Simulation summary

initially clean α-Al2O3(1-102) surface with 4.1 O atoms per nm² each replaced by 2 F, removal of one surface atom as AlF3(g), surface area of 1.22 nm² per cell by RPBE//r2SCAN+rVV10 (remark: not checked against measurements; a rebuilt layer, which a real surface needn't reach; an upper bound) → E_rem, lowest value among the sites found, any ligands sourced from the surface 3.06 eV
initially bare Si(111), with adatoms and rest atoms (2×2), after adsorbing 7.8 F per nm², removal of one surface atom as SiF4(g), 1.53 nm² cell by r2SCAN+rVV10 (remark: not checked against measurements; a rebuilt layer, which a real surface needn't reach; an upper bound) → E_rem, lowest value among the sites found, any ligands sourced from the surface 1.90 eV
Br adsorbed on clean Rh(100), coverage 13.9 nm⁻², removal of one surface atom as Rh(g), surface area of 1.15 nm² per cell by r2SCAN+rVV10 (remark: not checked against measurements; a rebuilt layer, which a real surface needn't reach; an upper bound; its electronic state is in doubt; r2SCAN+rVV10's magnetism here may be an artefact) → E_rem, lowest value among the sites found, any ligands sourced from the surface 6.09 eV
F-covered GaAs(110) at a coverage of 11.8 F atoms/nm², starting from the clean surface, removal of one surface atom as AsF3(g), surface area of 1.35 nm² per cell by RPBE//r2SCAN+rVV10 (remark: not checked against measurements; a rebuilt layer, which a real surface needn't reach; an upper bound) → E_rem, lowest value among the sites found, any ligands sourced from the surface 1.75 eV
asymmetric-dimer Si0.5Ge0.5(100)-p(2×2) dosed from the pristine state to 13.1 adsorbed O per nm², removal of one surface atom as GeO(g), surface area of 1.23 nm² per cell by rev-vdW-DF2//r2SCAN+rVV10 (remark: not checked against measurements; a rebuilt layer, which a real surface needn't reach; an upper bound; one random arrangement of the alloy) → E_rem, lowest value among the sites found, any ligands sourced from the surface 4.79 eV
Br-covered InP(110) at a coverage of 16.3 Br atoms/nm², starting from the clean surface, removal of one surface atom as PBr3(g), surface area of 1.47 nm² per cell by RPBE//r2SCAN+rVV10 (remark: not checked against measurements; a lower structure may exist; a rebuilt layer, which a real surface needn't reach; an upper bound) → E_rem, lowest value among the sites found, any ligands sourced from the surface -1.90 eV
initially unmodified, bare monoclinic ZrO2(-111) in which 6.8 O per square nanometre have each given way to 2 Br, removal of one surface atom as ZrBr4(g), surface area of 1.33 nm² per cell by RPBE//r2SCAN+rVV10 (remark: not checked against measurements; a rebuilt layer, which a real surface needn't reach; an upper bound) → E_rem, lowest value among the sites found, any ligands sourced from the surface -1.09 eV
(001) surface of anatase TiO2, initially clean, following adsorption of 3.1 HCl nm⁻², removal of one surface atom as H2O(g), surface area of 1.28 nm² per cell by RPBE//r2SCAN+rVV10 (remark: not checked against measurements; a rebuilt layer, which a real surface needn't reach; an upper bound; the starting surface has a lower form) → E_rem, lowest value among the sites found, any ligands sourced from the surface 0.51 eV
Cl-covered GaN(10-10) at a coverage of 12.2 Cl atoms/nm², starting from the clean surface, removal of one surface atom as GaCl3(g), surface area of 0.99 nm² per cell by r2SCAN+rVV10 (remark: not checked against measurements; a rebuilt layer, which a real surface needn't reach; an upper bound) → E_rem, lowest value among the sites found, any ligands sourced from the surface 2.02 eV
I adsorbed on clean W(110), coverage 3.5 nm⁻², removal of one surface atom as W(g), surface area of 0.85 nm² per cell by RPBE//r2SCAN+rVV10 (remark: not checked against measurements; an upper bound) → E_rem, lowest value among the sites found, any ligands sourced from the surface 8.91 eV
Cl adsorbed on clean Ir(100), coverage 13.6 nm⁻², removal of one surface atom as IrCl(g), surface area of 1.18 nm² per cell by RPBE//r2SCAN+rVV10 (remark: not checked against measurements; a rebuilt layer, which a real surface needn't reach; an upper bound) → E_rem, lowest value among the sites found, any ligands sourced from the surface 4.53 eV
H-capped 4H-SiC(0001) with 6.1 H per nm² swapped for Cl (one H on every top Si before exchange), removal of one surface atom as SiCl4(g), surface area of 0.98 nm² per cell by rev-vdW-DF2//r2SCAN+rVV10 (remark: not checked against measurements; an upper bound; on the hexagonally stacked one of this polytype's two terraces) → E_rem, lowest value among the sites found, any ligands sourced from the surface 9.00 eV